DFT results

At the r²SCAN ΔSCF level, an O atom (neighbours Ga at 1.83 Å (which has 4 O), Zn at 1.98 Å (4 O), In at 2.09 Å (5 O)) in amorphous InGaZnO4 of low density (4.75 g/cm³) (defect-free, quenched sample 7) (remark: not checked against measurements; a learned potential made the glass) shows a XPS chemical shift ΔEb of the O 1s level relative to its mean in the defect-free film of -0.07 eV.
According to RPBE on rescaled rev-vdW-DF2 geometries, N diffusion into the Ir(111) surface (N overlayer of areal density 5.2 nm⁻² (3 atoms per cell), most weakly held atom penetrating from its optimal site no more than 2.15 Å beneath the surface to its optimal site 2.15 to 4.3 Å beneath it, remainder left adsorbed) (remark: not checked against measurements) has an Ea (overall, without ZPE) of 2.86 eV.